anatase cell of 8 TiO2 units with 4 Al and 4 Ta occupying Ti positions, stress-free P2/c cell, most stable atomic arrangement found, axes from the ideal anatase lattice (a ≤ b), evaluated for a single domain at 0 K with strain clamped | DFT-LDA (remark: the same calculation in r2SCAN+rVV10 missed its lab check) | c-axis large-signal dielectric constant κ for a ±1 MV/cm field swing 14.4 | change in c-axis polarization from 0 to 1 MV/cm 1.19 μC/cm2 | W_st (1 MV/cm, E ∥ c) 0.59 J/cm³
otherwise H-terminated Si(110), gain peak (mostly the antisymmetric stretch of H bonded to two Si) in the infrared difference spectrum (after less before, reacting groups only, field normal to the surface, 20 cm-1 line width) of the step SiH3* → SiH* + H2(g) (at two bonded surface atoms (Si-SiH3 and Si-H)), simulation cell of 1.3 nm² | r²SCAN+rVV10 (remark: not checked against measurements; this method's intensities are noisy on Si and Ge, and weak ones by twofold or more; the product may have lower forms) | increase in infrared intensity per cell (equivalent single line of the same height) 57 km/mol
the reaction CH3CH2CH* → CH3CH2C* + H* on Mo(110) | RPBE//rev-vdW-DF2 (remark: not checked against measurements) | reaction energy E_rxn, non-interacting separate adsorbates -0.81 eV
clean cubic TaN(100) in a distorted geometry, O atom (in CHO2; bonded to C, and to Ta of the surface; one of 2 alike) of reacted HCOOH (split into CHO2 (on Ta) and H (on N)), adsorbed at an areal density of 0.65/nm² | RPBE ΔSCF on r²SCAN+rVV10 geometries (remark: its lab check passed, but had no case like this; the thin slab distorts; the surface is metastable, as it has a lower form; the slab is probably too thin, so it may be 0.4 eV off; other products may be lower) | O 1s binding energy (referenced to the Fermi level, calibrated to one measured line) 532.48 eV
a free-standing (100) film of 12 cation layers cut from tetragonal (P42/nmc) HfO2, indexed on a 3.6 × 3.6 × 5.2 Å cell, bare | one-shot HSE06 on r²SCAN+rVV10 orbitals and geometries (remark: not checked against measurements; it may have no barrier to the lower form; only metastable) | γ_surf (mean of both faces) 1.43 J m⁻² | energy above the bulk monoclinic (P21/c) polymorph 428.8 meV per cation
Rh in Fm-3m, free-standing 0.44 nm thick (111) film, 2 atomic layers | RPBE on rescaled r²SCAN geometries (remark: the relaxation wasn't fully converged) | DOS at E_F 1.88 states/(eV atom)
InGaZnO4 with an amorphous structure, O atom (of those within 4 Å) whose 1s level changes most at an O vacancy (charge +2) | r²SCAN with half a core hole (remark: such values missed their lab check; a learned potential made the glass; some sites include a lasting rearrangement of the glass) | defect-induced shift of the O K-edge XANES centroid for the same atom (mean of the 6 sites with 1 In + 2 Ga coordination) -0.05 eV | shift of the centroid of the O K-edge absorption (relative to the same atom without the defect, mean over the 6 sites where it's bonded to 1 In, 1 Ga and 1 Zn) -0.09 eV | shift of the centroid of the O K-edge absorption (relative to the same atom without the defect, mean over the 9 sites where it's bonded to 1 In, 1 Ga and 2 Zn) -0.21 eV | defect-induced shift of the O K-edge XANES centroid for the same atom (mean of the 3 sites with 1 In + 2 Zn coordination) -0.28 eV
surface reaction H2O(ads) + O(ads) → 2 OH(ads) on Co(0001) | RPBE//rev-vdW-DF2 (remark: not checked against measurements) | reaction energy E_rxn, non-interacting separate adsorbates -0.16 eV
gas-phase reaction Be(OH)2 → Be(OH) + OH | a collision-limit estimate on ωB97M(2)//PBE0-D3(BJ) (remark: not checked against measurements) | log10 of an upper bound on the high-pressure rate constant in s⁻¹ at 200 °C -45.2 | log10 of an upper bound on the high-pressure rate constant in s⁻¹ at 300 °C -34.3 | log10 of an upper bound on the high-pressure rate constant in s⁻¹ at 400 °C -26.7
gaseous GaCl2(NC4H8), name: dichloro(pyrrolidino)gallium | ωB97X-D3(BJ) | ZPVE 3.351 eV
a-In-Zn-O (cation ratio In:Zn = 1:5), Zn atom (bonded to 4 O; 2.69 Å from the defect) (the higher in coupling of 2 such) at interstitial H (charge -1; as H on metal; nearest metals Zn at 1.6 Å, Zn at 1.7 Å, Zn at 2.7 Å, Zn at 2.7 Å and Zn at 2.8 Å) | LAK on r²SCAN geometries (remark: such values missed their lab check; a learned potential made the glass; usually not the lowest form at this charge) | C_Q (e²qQ/h) of ⁶⁷Zn -14.7 MHz
anatase (TiO2), Al diffusing interstitially, path: the lowest for long-range travel, charge +3 | HSE06 hybrid DFT (remark: not checked against measurements) | activation barrier for hopping 1.12 eV | volume of migration, defined as +∂E_m/∂p -0.7 Å^3 | ∂E_m/∂ε_biax in the (001) plane, tensile strain positive -34 meV/% | minimum strain derivative of the migration barrier over orientations, uniaxial stress along [100] (tensile strain positive) -61 meV/% | max. dE_m/dε over orientations (uniaxial stress ∥ [100], tensile ε > 0) 34 meV/%